Calculated properties

Ti2W (I4/mmm); EAM (force field); V/N 17 A^3/atom